r2SCAN+rVV10 predicts that monoclinic Rh1 S4 V1 (space group Pc) has a net magnetic moment of 0.00 μB/atom.
r2SCAN gives monoclinic iron monosulfide (space group P2/c) a net magnetic moment of 0.00 μB/atom.
r2SCAN gives monoclinic Cl1 Cu1 Te2 (space group P2$_{1}$/c) a computed least direct gap of 0.90 eV and a computed band gap with spin-orbit coupling of 0.68 eV. In the lab, it shows an optical gap of 1.2 eV (single crystal, 298 K, spectral reflectance).
r2SCAN gives Ru2Cu4Si (space group C2/m) a density of 9.46 g/cm³, an energy above competing phases of 54 meV/atom, a cohesive energy of 4.83 eV/atom and a states at Fermi level of 0.36 per eV per atom.
r2SCAN predicts that orthorhombic In4 N5 Y1 (space group Pmn2$_{1}$) has a volume of 15.5 Å³/atom.
r2SCAN gives BeCN2 (space group R-3m) a shear modulus of 37 GPa and a Young's modulus of 102 GPa.
r2SCANh predicts that In2Te3 (space group P6122) has a computed band gap of 1.63 eV. Experiment gives In2Te3 (α, F-43m) a band gap of 1.1 eV (298 K).
r2SCAN predicts that orthorhombic Ag1 Ge1 Sn2 Ta2 Ti1 Zn1 (space group Pmm2) has a volume of 18.1 Å³/atom.
r2SCAN gives the (111) surface of Ba2PbWO6 (space group Fm-3m) (remark: perhaps lowered by a distortion) a surface energy of 0.78 J/m2.
r2SCAN+rVV10 predicts that orthorhombic O6 Si1 Sn2 (space group Pnma) has a volume of 11.6 Å³/atom.
r2SCAN+rVV10 gives the tetragonal Cs1 Cu2 F6(103) surface (space group I4$_{1}$/amd) a surface energy of 0.63 J/m2.
r2SCAN predicts that orthorhombic Ag5 Sr1 Ti3 (space group Cmcm) has a formation energy of -0.08 eV/atom.